We ran WC on In substituting for Ru in ruthenium telluride (RuTe2) [Pa-3, #205] (25% In) and found that its density of states within about 0.4 eV of the Fermi level is 0.419 states/eV per atom.